DFT results

| formula | space group | method | DOS near EF (about ±0.2 eV) [states/eV per atom] | ⟨vF⟩ [10⁵ m/s] |
|---|---|---|---|---|
| WGeSi | I4mm, No. 107 | PW91 | 0.181 | 4.701 |